DFT results

We ran r²SCAN on a Ni-on-Zn substitution in MgZnO2 [No. 26] (atomically ordered alloy) and found that its Bader charge of the Ni atom in charge state +1 is 1.47 e and its Bader charge of the Ni atom in charge state 0 is 1.22 e.